Simulation summary

- BaBrI (F-43m, #216), pressurized to 8 GPa: r2SCAN volume 35.5 Å³/atom
- NaCrSe2 (R-3m), +1.5% uniaxial strain along [1-100]: r2SCAN (remark: doubtful) mean electron effective mass 0.45 m_e